Calculated properties

Calculations on rutile nickel fluoride in P4₂/mnm, no. 136 (+3% biaxial strain parallel to (001)) with CHGNet 0.3.0 (machine-learned potential) yield a softest optical mode frequency at q = 0 (negative if unstable) of 68.66 cm⁻¹.

With MACE-MPA-0 (machine-learned potential), we obtain for Al₃CuNiRu₃ in Amm2, no. 38 a softest optical mode frequency at q = 0 (negative if unstable) of 90.34 cm⁻¹.

Calculations on Ir₃PtGeSi₃ in Pm, no. 6 with MACE-MPA-0 (machine-learned potential) yield a softest optical mode frequency at q = 0 (negative if unstable) of 60.51 cm⁻¹.

With GGA-PBEsol, we obtain for silver bifluoride (AgHF₂) in R3̄m, no. 166 (at 4 gigapascals) a softest optical mode frequency at q = 0 (negative if unstable) of 71.74 cm⁻¹ and a ⟨ε_∞⟩ of 3.296.

With GGA-PBEsol, we obtain for ordered In₀.₅Al₀.₅N in P3m1, no. 156 ((0001) plane strained biaxially by +1%, remaining dimensions unchanged) a softest optical mode frequency at q = 0 (negative if unstable) of 145.0 cm⁻¹.

Calculations on WSSe in R3m, no. 160 (+1.5% biaxial strain parallel to (0001)) with SevenNet-l3i5+D3(BJ) (machine-learned potential) yield a softest optical mode frequency at q = 0 (negative if unstable) of 161.4 cm⁻¹.

With PBEsol+D3(BJ), we obtain for lithium gallate (LiGaO₂) in P4/mmm, no. 123 a softest optical mode frequency at q = 0 (negative if unstable) of 152.1 cm⁻¹.

Calculations on a nanosheet of ordered W₀.₅Mo₀.₅SSe (ε = +3.2% along the shortest lattice translation, zero transverse strain) with r²SCAN yield a softest optical mode frequency at q = 0 (negative if unstable) of 115.3 cm⁻¹.

With PET-OMAD-S (machine-learned potential), we obtain for CuW in P4/mmm, no. 123 (-3% biaxial strain parallel to (001)) a softest optical mode frequency at q = 0 (negative if unstable) of 142.6 cm⁻¹.

With LDA, we obtain for rock-salt InN in Fm-3m (-0.75% uniaxial strain along [001]) a softest optical mode frequency at q = 0 (negative if unstable) of 266.5 cm⁻¹.

Calculations on Ga₂AlAs₃ in P3m1, no. 156 with r²SCAN yield a softest optical mode frequency at q = 0 (negative if unstable) of 57.76 cm⁻¹.

With PET-OMAD-S (machine-learned potential), we obtain for TiSi₅N₈ in F4̄3m, no. 216 a softest optical mode frequency at q = 0 (negative if unstable) of 274.8 cm⁻¹.

Calculations on PtCoB in Ima2, no. 46 with MACE-MPA-0 (machine-learned potential) yield a softest optical mode frequency at q = 0 (negative if unstable) of 62.72 cm⁻¹.

With PET-MAD-S 1.6 (machine-learned potential), we obtain for K2PbSnI6 in P4/mmm a softest optical mode frequency at q = 0 (negative if unstable) of -51.80 cm⁻¹.

Calculations on ordered CuS₀.₅Se₀.₅ in P6̄m2, no. 187 with GGA-PBEsol yield a softest optical mode frequency at q = 0 (negative if unstable) of 88.38 cm⁻¹.

Calculations on Al₂Ga in P3̄m1, no. 164 ((0001) plane strained biaxially by +2.4%, remaining dimensions unchanged) with GGA-PBEsol yield a softest optical mode frequency at q = 0 (negative if unstable) of 64.73 cm⁻¹.

Calculations on CuPt-ordered Ga₀.₅Al₀.₅As with MACE-MPA-0 (machine-learned potential) yield a softest optical mode frequency at q = 0 (negative if unstable) of 70.56 cm⁻¹.

Calculations on CdZnSe2 in R3m with LDA yield a softest optical mode frequency at q = 0 (negative if unstable) of 40.96 cm⁻¹.

With LDA, we obtain for nickel disilicide (NiSi₂) in Fm3̄m, no. 225 a softest optical mode frequency at q = 0 (negative if unstable) of 312.4 cm⁻¹.

With PET-MAD-S 1.6 (machine-learned potential), we obtain for LiAsSe₂ in C2/m, no. 12 (initialized in the C2/m phase) a softest optical mode frequency at q = 0 (negative if unstable) of 54.65 cm⁻¹.

Calculations on ordered In₀.₂₅Ga₀.₇₅Se₀.₇₅S₀.₂₅ in P3m1, no. 156 (+2% biaxial strain parallel to (0001)) with PBE+D3(BJ) yield a softest optical mode frequency at q = 0 (negative if unstable) of 20.86 cm⁻¹.

Calculations on Sn₂Cu₂AuNi₃ in Pm, no. 6 with PET-OMat-S (machine-learned potential) yield a softest optical mode frequency at q = 0 (negative if unstable) of 46.92 cm⁻¹.

With SevenNet-l3i5 (machine-learned potential), we obtain for ordered Hf₀.₅Zr₀.₅N in P4/mmm, no. 123 (+3% biaxial strain parallel to (001)) a softest optical mode frequency at q = 0 (negative if unstable) of 128.5 cm⁻¹.

Calculations on PbLa₃ in Pm3̄m, no. 221 with PBE+rVV10L yield a softest optical mode frequency at q = 0 (negative if unstable) of 72.22 cm⁻¹.

Calculations on CdI2-type palladium ditelluride (at 1.5 gigapascals) with MACE-MPA-0 (machine-learned potential) yield a softest optical mode frequency at q = 0 (negative if unstable) of 67.51 cm⁻¹.

Calculations on titanium dioxide (TiO₂) in P4₂/nmc, no. 137 (at the lattice parameters of ZrO₂) with GGA-PBEsol yield a softest optical mode frequency at q = 0 (negative if unstable) of -142.3 cm⁻¹, a ⟨ε_∞⟩ of 8.855 and a directionally averaged long-wavelength refractive index of 2.976. In experiments on unstrained TiO2 (anatase, I41/amd), the refractive index is 2.534 (single crystal, at 589 nm, mean of principal indices). In experiments on unstrained TiO2 (rutile, P42/mnm), the electronic permittivity is 7.37 (weighted mean over directions).

With r2SCAN+rVV10, we obtain for Sn₃PbO₈ in Cmmm, no. 65 a softest optical mode frequency at q = 0 (negative if unstable) of 92.21 cm⁻¹.

Calculations on ordered Mg₀.₅Cd₀.₅Cl₂ in P2/m, no. 10 with PBE+D3(BJ) yield a softest optical mode frequency at q = 0 (negative if unstable) of 64.66 cm⁻¹, a ⟨ε_∞⟩ of 3.179 and a directionally averaged long-wavelength refractive index of 1.783.

Calculations on Al₂InNAs₂ in I4̄m2, no. 119 with LDA yield a softest optical mode frequency at q = 0 (negative if unstable) of 56.20 cm⁻¹.

Calculations on A7 antimony (uniaxial [112̄0] strain of +0.5%) with PET-MAD-S 1.6 (machine-learned potential) yield a softest optical mode frequency at q = 0 (negative if unstable) of 118.8 cm⁻¹.

With GGA-PBEsol, we obtain for Al8As7Sb in Pm a softest optical mode frequency at q = 0 (negative if unstable) of 52.32 cm⁻¹.

Calculations on B2Te5 in I4/m with r2SCAN+D4 yield a softest optical mode frequency at q = 0 (negative if unstable) of 83.11 cm⁻¹.